DFT results

crystal, symmetry, case, functional, remark, result
Fe3Ir, -, "film with its surfaces parallel to the (100) planes, t_film ≈ 8 Å, surface ∥ parent {0001}_hex", HISS, -, net magnetic moment μ 2.58 μB per atom
SrPtO3, Cmcm, "(110) surface, 6.1 Å film", BEEF-vdW, -, work function 4.49 eV
CrIr3, Pm-3m, "Pt substituting for Cr, 25% Pt", r²SCAN, -, a-axis length 3.824 Å; average distance from the impurity site to the 12 nearest atoms 2.726 Å; ΔV/V (per-atom volumes) 1.465 %
CaGa2In2, No. 139, "(100) surface plane, 6.8 Å thin film", PBEsol, -, theoretical electronic band gap 0.00 eV
cubic NZr, -, "substitutional cerium impurity at the zirconium site (Ce_Zr), 1 out of 16", r²SCAN, -, a-axis length 4.615 Å; average distance from the impurity site to the 6 nearest atoms 2.390 Å; ΔV/V (per-atom volumes) 1.860 %
Sr3IrN3, P63/m, "(0001) surface, 13.1 Å film", r2SCAN+D3(BJ), doubtful, work function 2.85 eV
MgPt2, No. 141, "substitutional lead impurity at the magnesium site (Pb_Mg), 1 out of 8", r2SCAN+rVV10, -, density of states within about 0.4 eV of the Fermi energy 0.398 states/eV per atom
AgMgSc4Zn2, No. 166, "(11-20) surface plane, 4.8 Å thin film", r2SCAN+SOC, -, work function 3.84 eV
HfTa5W6, No. 71, "(001) surface plane, 6.8 Å thin film", LDA, -, theoretical electronic band gap 0.00 eV
Al2FeRu, No. 225, "(110) surface plane, 6.2 Å thin film", PBEsol, -, average distance from each atom to its closest neighbor 2.508 Å; slab thickness between the outermost nuclei 4.258 Å; shortest interatomic distance 2.474 Å
B2CoFeLa, No. 119, -, r²SCAN, -, volume per atom 13.4 Å^3/atom
Sr2CaPd4In3, C222, -, TM, -, density of states within about 0.4 eV of the Fermi energy 0.556 states/eV per atom